Calculated properties

crystal & space group & case & experiment & theory & remark & result \\
\hline
S$_{8}$Sn$_{3}$Zr & R$\bar{3}$m, #166 & - & - & PBE0 & - & calculated maximum gap around the Fermi energy 2.321 eV; calculated HOMO-LUMO gap 2.321 eV \\
InKTe$_{2}$ & I4/mcm, #140 & - & - & DFT-HSE06 & - & calculated maximum gap around the Fermi energy 1.775 eV; calculated HOMO-LUMO gap 1.775 eV \\
Na$_{2}$Te$_{4}$Zn$_{3}$ & P$\bar{4}$3m, #215 & neutral sodium vacancy ($\mathrm{V_{Na}}$) (site 1 of 2), calculated in a cell of 36 atoms & - & DFT (LDA) & - & calculated maximum gap around the Fermi energy 0.758 eV; calculated HOMO-LUMO gap 0.000 eV \\
Hg$_{2}$S$_{5}$Zn$_{3}$ & Cm, #8 & neutral sulfur vacancy ($\mathrm{V_{S}}$) (site 4 of 5), calculated in a cell of 30 atoms & - & LAK & - & calculated maximum gap around the Fermi energy 1.058 eV; calculated HOMO-LUMO gap 1.058 eV \\
C$_{2}$CaK$_{2}$O$_{6}$ & C2/m, #12 & neutral oxygen vacancy ($\mathrm{V_{O}}$), calculated in a cell of 33 atoms & - & DFT-PBEsol & doubtful: it relaxed to a cell whose proportions differ from the given one's by over 8% & calculated maximum gap around the Fermi energy 3.084 eV; calculated HOMO-LUMO gap 3.084 eV \\
cubic perovskite strontium metasilicate & - & - & - & HSE06@PBE & - & calculated maximum gap around the Fermi energy 4.754 eV; calculated HOMO-LUMO gap 4.754 eV \\
In$_{8}$S$_{6}$SeTe & Cm, #8 & - & - & DFT-PBE & - & calculated maximum gap around the Fermi energy 1.223 eV; calculated HOMO-LUMO gap 1.223 eV \\
AlP & Imm2 & Ge substituting for P, under +0.8% of biaxial strain in the (110) plane, 1 in 16 & undoped AlP (zincblende, F-43m): band gap 2.45 eV (298 K, indirect) & DFT-PBE & - & calculated maximum gap around the Fermi energy 1.223 eV; calculated HOMO-LUMO gap 0.000 eV \\
GeO$_{8}$Si$_{3}$ & Cmmm, #65 & substitutional phosphorus on the oxygen site ($\mathrm{P_{O}}$) (site 1 of 3), site fraction 1/16 & - & DFT-PBE & - & calculated maximum gap around the Fermi energy 1.003 eV; calculated HOMO-LUMO gap 1.003 eV \\
WMoSe3Te & P3m1 & V substituting for Mo, 1 in 4 & - & rev-vdW-DF2 & - & calculated maximum gap around the Fermi energy 0.578 eV; calculated HOMO-LUMO gap 0.000 eV \\
AlN$_{5}$Sc$_{4}$ & C2/m, #12 & - & - & DFT-HSE06 & - & calculated maximum gap around the Fermi energy 1.262 eV; calculated HOMO-LUMO gap 1.262 eV \\
AlAs$_{2}$Ga & R3m, #160 & - & - & r2SCAN+D3(BJ) & - & calculated maximum gap around the Fermi energy 1.207 eV; calculated HOMO-LUMO gap 1.207 eV \\
Zn16Ga2Se3S6Te9 & P1 & middle pair & - & DFT-HSE06 & - & calculated maximum gap around the Fermi energy 1.286 eV; calculated HOMO-LUMO gap 1.286 eV \\
BaCl$_{2}$F$_{2}$Sr & Imma, #74 & substitutional iodine on the chlorine site ($\mathrm{I_{Cl}}$) (9-fold site), site fraction 1/8 & - & PBE+D3 & - & calculated maximum gap around the Fermi energy 5.051 eV; calculated HOMO-LUMO gap 5.051 eV \\
MgGaAlO4 & Imma & neutral Ga vacancy, 28-atom cell & - & DFT-HSE06 & - & calculated maximum gap around the Fermi energy 3.433 eV; calculated HOMO-LUMO gap 0.000 eV; cell spin magnetic moment 3 μB; maximum spin magnetic moment on a single atom 0.428 μB \\
Ge$_{2}$SeSn$_{4}$Te$_{5}$ & P3m1, #156 & - & - & r2SCANh & - & calculated maximum gap around the Fermi energy 0.766 eV; calculated HOMO-LUMO gap 0.766 eV \\
KS & P-62m & - & - & PBE0 & - & calculated maximum gap around the Fermi energy 3.334 eV; calculated HOMO-LUMO gap 3.334 eV \\
Ba$_{2}$HfO$_{6}$Zr & P4/mmm, #123 & - & - & SCAN & - & calculated maximum gap around the Fermi energy 3.818 eV; calculated HOMO-LUMO gap 3.818 eV \\
Ba$_{2}$O$_{6}$SrW & R$\bar{3}$, #148 & neutral barium vacancy ($\mathrm{V_{Ba}}$), calculated in a cell of 30 atoms & - & BLYP & - & calculated maximum gap around the Fermi energy 2.889 eV; calculated HOMO-LUMO gap 0.041 eV \\
cadmium thiogallate (CdGa$_{2}$S$_{4}$) & - & substitutional silicon on the gallium site ($\mathrm{Si_{Ga}}$) (site 2 of 2), doped with 10% silicon & undoped CdGa2S4 (I-4): band gap 3.44 eV (298 K, direct; nature of gap disputed, absorption) & DFT-PBEsol & - & calculated maximum gap around the Fermi energy 2.090 eV; calculated HOMO-LUMO gap 0.000 eV \\
GeSi$_{3}$ & R3m, #160 & neutral fluorine in an interstitial position ($\mathrm{F_{i}}$), calculated in a cell of 28 atoms & - & DFT (LDA) & - & calculated maximum gap around the Fermi energy 0.407 eV; calculated HOMO-LUMO gap 0.000 eV \\
alpha-quartz SiO2 & P3221 & B substituting for Si, 1 in 9 & undoped SiO2 (quartz, P3121): band gap 9.0 eV (approximate) & PBE+D3(BJ) & - & calculated maximum gap around the Fermi energy 5.619 eV; calculated HOMO-LUMO gap 0.000 eV \\
Ge$_{3}$N$_{8}$Si$_{3}$ & R$\bar{3}$m, #166 & - & - & LAK & - & calculated maximum gap around the Fermi energy 2.756 eV; calculated HOMO-LUMO gap 2.756 eV \\
Mg2Zn2S3Te & Amm2 & - & - & DFT-PBE & - & calculated maximum gap around the Fermi energy 1.017 eV; calculated HOMO-LUMO gap 1.017 eV \\